Simulation summary

optB88-vdW run on Ti-Pd-Al compound TiPdAl [#194] finished: bulk modulus K = 140 GPa
MEAM (force field) run on Cr-Fe compound Cr5Fe3 [#65] finished: bulk modulus K = 195 GPa
PBEsol run on silver magnesium iodide Ag2MgI4 [#65] finished: bulk modulus K = 31 GPa
PET-OMat-S (machine-learned potential) run on Ti-Ta-Mo-Cu compound Ti2TaMoCu2 [#99] finished: bulk modulus K = 153 GPa
PBEsol run on Mg-Ti-Cu-Ga compound MgTiCuGa [#47] finished: bulk modulus K = 102 GPa
r2SCAN run on wurtzite HgTe finished: bulk modulus K = 40 GPa; vs lab value: HgTe (4-coordinated): bulk modulus 42.3 GPa
PET-MAD-S 1.6 (machine-learned potential) run on silver radium rhenium oxide AgRa2ReO6 [#225] finished: bulk modulus K = 80 GPa
PBEsol run on barium copper phosphide Ba3Cu2P4 [#12] finished: bulk modulus K = 68 GPa
PBEsol run on Ba-Ni-Sn compound Ba2Ni2Sn [#15] finished: bulk modulus K = 51 GPa
PET-MAD-S 1.6 (machine-learned potential) run on strontium gold zinc arsenide Sr3Au2Zn2As4 [#164] finished: bulk modulus K = 57 GPa
EAM (force field) run on TaMoCo5Pt [P1] finished: bulk modulus K = 177 GPa
r2SCAN run on La-Rh-Fe-Bi compound La2Rh4FeBi3 [#115] (remark: not the ground state) finished: bulk modulus K = 108 GPa
MACE-MPA-0 (machine-learned potential) run on Sc-Rh-Co-Ga compound Sc2RhCoGa4 [#38] finished: bulk modulus K = 111 GPa
r2SCAN run on lithium zinc aluminum selenide LiZn2AlSe4 [#82], cell parameters taken from LiCd2AlSe4 finished: bulk modulus K = 31 GPa
PBEsol run on TiMoCo [Imm2], on the lattice of WMoCo finished: bulk modulus K = 195 GPa
MACE-MPA-0 (machine-learned potential) run on chromium indium carbide Cr2InC [#160] finished: bulk modulus K = 135 GPa
PBEsol run on Ru3Mo4 [I4/mmm], on the lattice of W3Mo4 finished: bulk modulus K = 207 GPa
PET-OMat-S (machine-learned potential) run on tantalum cobalt nickel silicide Ta2CoNiSi2 [#166] finished: bulk modulus K = 165 GPa
LDA run on KBa2O6Br [Fm-3m] finished: bulk modulus K = 97 GPa
AM05 run on Ca2CN2H2 [#164], cell parameters taken from Sr2CN2H2 finished: bulk modulus K = 24 GPa
PET-OMat-S (machine-learned potential) run on V-Pb compound V2Pb [#139] finished: bulk modulus K = 112 GPa
r2SCAN run on hcp Ni finished: bulk modulus K = 210 GPa; vs lab value: Ni (phase not stated): bulk modulus 187.2 GPa (80 K)
r2SCAN run on InAl4N2As3 [#119] finished: bulk modulus K = 100 GPa
MACE-MPA-0 (machine-learned potential) run on Mo-Ni compound MoNi2 [#191] finished: bulk modulus K = 260 GPa
r2SCAN run on CrFe2Ni9 [P4/mmm] finished: bulk modulus K = 198 GPa
SevenNet-0 (machine-learned potential) run on rubidium gold hydride Rb4AuH3 [#69] finished: bulk modulus K = 9 GPa
PBEsol run on Sr-Cu-Sn compound SrCu4Sn [#216] finished: bulk modulus K = 92 GPa
SOGGA run on Mg-Zn-Al compound Mg2ZnAl [#99] finished: bulk modulus K = 54 GPa
HSE06 run on Y3PSb2 [#164] finished: bulk modulus K = 72 GPa
SevenNet-0 (machine-learned potential) run on CaLa2Se3 [P-3m1] finished: bulk modulus K = 59 GPa
PBEsol run on CaCdPH [#166], cell parameters taken from CaZnPH finished: bulk modulus K = 90 GPa
PBEsol run on Ti-Rh-In-Sn compound Ti3Rh6In2Sn [#71] finished: bulk modulus K = 202 GPa